LAK gives NbAu (space group Cmme) a N(E) within ~0.2 eV of E_F of 0.628 states/eV per atom and an average Fermi velocity of 5.218 10⁵ m/s.

As measured, unstrained Co2MnGa (L21, Fm-3m) has an ordered moment of 3 μB (for Mn). LAK predicts that Heusler Co2MnGa (space group Fm-3m) (uniaxial [111] strain of +3%) has a N(E) within ~0.2 eV of E_F of 0.934 states/eV per atom, an average Fermi velocity of 2.801 10⁵ m/s, a spin polarization near the Fermi level of -52.73 % and a maximum spin magnetic moment on a single atom of 3.200 μ_B.

BEEF-vdW gives ZrNbCN (space group P4/mmm) a N(E) within ~0.2 eV of E_F of 0.386 states/eV per atom and an average Fermi velocity of 7.358 10⁵ m/s.

rMS-RPBEl gives trigonal BaSi2 (+1.5% isotropic strain within the (0001) plane) a N(E) within ~0.2 eV of E_F of 0.279 states/eV per atom, an average Fermi velocity of 5.581 10⁵ m/s, an E_strain of 4.656 meV atom⁻¹ and a direction-averaged in-plane stress σ_ip (positive for tension) of 1.919 GPa.

HSE06 gives V4MoAl (space group P4/mmm) (at a pressure of 6 GPa) a N(E) within ~0.2 eV of E_F of 0.523 states/eV per atom.

optPBE-vdW gives BaCdGaGe2 (space group I-4m2) a N(E) within ~0.2 eV of E_F of 0.444 states/eV per atom.

HSE06 predicts that MgPdCuSi (space group F-43m) has a N(E) within ~0.2 eV of E_F of 0.212 states/eV per atom and an average Fermi velocity of 11.97 10⁵ m/s.

r2SCAN+rVV10 gives IrNiSn4 (space group R-3m) a N(E) within ~0.2 eV of E_F of 0.349 states/eV per atom.

PBEsol predicts that NiCu4 (space group I4/m) (+1.2% isotropic strain within the (001) plane) has a N(E) within ~0.2 eV of E_F of 0.431 states/eV per atom, an E_strain of 1.536 meV atom⁻¹ and a direction-averaged in-plane stress σ_ip (positive for tension) of 1.754 GPa.

mBEEF predicts that NiAu2Zn (space group Fm-3m) has a N(E) within ~0.2 eV of E_F of 0.450 states/eV per atom and an average Fermi velocity of 7.761 10⁵ m/s.

optB86b-vdW predicts that MgZrIrNi (space group F-43m) has a N(E) within ~0.2 eV of E_F of 0.603 states/eV per atom and an average Fermi velocity of 4.896 10⁵ m/s.

HISS predicts that WTiSi3C5 (space group P3m1) (uniaxial [11-20] strain of -2.4%) (remark: doubtful: the cells may differ in a second way, such as a distortion that only some of them made, so their differences needn't come from the stated change) has a N(E) within ~0.2 eV of E_F of 0.130 states/eV per atom, an E_strain of 3.135 meV atom⁻¹ and a uniaxial normal stress (compression negative) of -7.930 GPa.

WC gives MoSiB4 (space group P6/mmm) (on the lattice of MoAlB4) a N(E) within ~0.2 eV of E_F of 0.497 states/eV per atom.

MS2 gives CdYZn4 (space group P6/mmm) a N(E) within ~0.2 eV of E_F of 0.442 states/eV per atom.

HSE06 gives CaAuC2 (space group Amm2) a N(E) within ~0.2 eV of E_F of 0.183 states/eV per atom and an average Fermi velocity of 6.549 10⁵ m/s.

rSCAN predicts that Y4InZn (space group P4/mmm) (with the lattice vectors of Y4AuZn) has a N(E) within ~0.2 eV of E_F of 1.093 states/eV per atom.